Computed values

Task: estimate the PBEsol+DMFT result for Hf substituting for vanadium (Hf_V) in Nb₂VPt (space group P4₂/mmc) (1 out of 8).
Answer: maximum long-time d-shell magnetic moment in the paramagnetic phase 0.702 μB and largest instantaneous d-electron local moment 2.026 μB

Task: estimate the r2SCAN+D3(BJ)-ATM result for Hf substituting for Y (next to 12 Si) in Y2RhSi3 (space group P63/mmc) (1 in 8).
Answer: substitution energy 1.09 eV

Q: What does GGA-PBEsol give for HfTa2Mn3 (space group P4/mmm) (remark: without LO-TO splitting)?
A: The maximum zone-center phonon frequency (no LO-TO splitting) is 285 cm⁻¹.

Task: estimate the GGA-PBEsol result for the (11-20) surface of Co6Pd (space group R-3m) (5.0 Å film).
Answer: net magnetization 1.54 μB per atom

Q: What does TM give for Ba₂SrFe₂PbO₉ (space group P3̄m1)?
A: The average DOS within approximately ±0.4 eV of the Fermi level is 0.194 states/eV per atom, the spin polarization ratio near the Fermi energy is -4.26 % and the maximum site-projected spin moment is 3.224 μB.

Task: estimate the HSE result for vanadium substituting for Ti in C11b Ti₂Pd (dopant: V, 5.56%) (remark: doubtful: the average over energy may be far from the value at the Fermi level itself, and can even change the other way).
Answer: average DOS within approximately ±0.4 eV of the Fermi level 0.509 states/eV per atom

Q: What does r²SCAN give for K substituting for Sr (K_Sr) in SrPt₃P (space group C2/m) (1 out of 6) (remark: doubtful: the cells may differ in a second way, such as a distortion that only some of them made, so their differences needn't come from the stated change)?
A: The average DOS within approximately ±0.4 eV of the Fermi level is 0.326 states/eV per atom.

Q: What does r2SCAN+SOC give for the (001) surface of ScZr4N4 (space group I4/m) (6.8 Å film) (remark: doubtful: it includes the strain energy of another functional's geometry)?
A: The surface energy γ is 1.53 J/m².

Q: What does HSE give for neutral antisite La on the Ga sublattice (La_Ga) (12-fold site) in Mg₂La₃Ga₉ (space group C2/m) (28-atom simulation cell)?
A: The average DOS within approximately ±0.4 eV of the Fermi level is 0.349 states/eV per atom.

Q: What does HSE give for a neutral Ti vacancy (V_Ti) in Ti₂WCu (space group P4/mmm) (32-atom simulation cell)?
A: The average DOS within approximately ±0.4 eV of the Fermi level is 0.765 states/eV per atom.

Q: What does HSE give for the (010) surface of Sr2Sc2O5 (space group C2/m) (8.2 Å film)?
A: The surface energy γ is 1.00 J/m².

Task: estimate the r²SCAN result for neutral antisite Cd on the Te sublattice (Cd_Te) in ordered Mg₀.₁₂₅Cd₀.₈₇₅Se₀.₇₅Te₀.₂₅ (space group C2) (32-atom simulation cell).
Answer: average nearest-neighbor outward relaxation at the defect site -0.113 angstrom and displacement d_max of the most displaced host atom 0.875 angstrom

Task: estimate the r²SCAN result for Co substituting for vanadium (Co_V) in beta-Zn₂V₂O₇ (dopant: Co, 16.7%).
Answer: unit cell dimension a 6.601 angstrom, b-axis length 8.411 angstrom, lattice parameter c 5.010 angstrom, average distance from the dopant site to its 4 nearest neighbors 1.739 angstrom and relative change in volume per atom 0.390 %

Task: estimate the GGA-PBEsol result for the (100) surface of CoGa2Al6 (space group Immm) (8.2 Å film) (remark: doubtful).
Answer: average DOS within approximately ±0.2 eV of the Fermi level 0.413 states/eV per atom

Q: What does GGA-PBEsol give for a neutral W vacancy (V_W) (site 2 of 2) in CuInW₂O₈ (space group P2) (24-atom supercell, referenced to the pure elements)?
A: The formation energy E_f is 12.42 eV.

Task: estimate the r²SCAN result for Cl substituting for C (Cl_C) (next to 3 Hf and 3 Zr) in Hf₃Zr₂C₂N₃ (space group Cm) (1 out of 6).
Answer: unit cell dimension a 5.697 angstrom, b-axis length 3.289 angstrom, lattice parameter c 13.49 angstrom, average distance from the dopant site to its 6 nearest neighbors 2.584 angstrom and relative change in volume per atom 2.870 %